Computed values

formula	space group	system	theory	remark	average DOS within approximately ±0.2 eV of the Fermi level [states/eV per atom]
Hf3S2Se2Te2	C2/m	sheet, 1 layer	rev-vdW-DF2	doubtful: the average over energy may be far from the value at the Fermi level itself, and can even change the other way	0.094
MgAl	Fd-3m	(001) surface, 4.2 Å film	LDA	doubtful	0.695
W2MoSi6(100) surface	C2/m	t_film = 3.9 Å	GGA-PBEsol	-	0.870
PdSi	P4/nmm	(001) surface, 5.0 Å film	GGA-PBEsol	doubtful	0.281